Simulation summary

At the DFT-HSE06 level, the (100) surface of Cs2TeCl4Br2 (space group I4/mmm) (11.3 Å film) shows a surface energy of 0.07 J/m2.
At the HSE12s level, the (11-20) BiAuPd4Mg2 surface (space group R-3m) (slab thickness = 4.5 Å) (remark: doubtful: it includes the strain energy of another functional's geometry) shows a surface energy of 0.93 J/m2.
At the DFT-r2SCAN level, the (100) Ti2HfC surface (space group Cmmm) (slab thickness = 11.4 Å) shows a surface energy of 1.98 J/m2.
According to DFT-PBEsol, the (110) surface of AuAg5 (space group P4/mmm) (8.1 Å film) has a surface energy of 1.16 J/m2.